[DFT (r2SCAN)] SrRu2As2 (space group I4/mmm, no. 139): λ at the reflectance dip = 610 nm, reflectivity at the bottom of the spectral dip = 41 %
[DFT (r2SCAN)] Ti10AuSb5 (space group I422, no. 97): λ at the reflectance dip = 460 nm, reflectivity at the bottom of the spectral dip = 39 %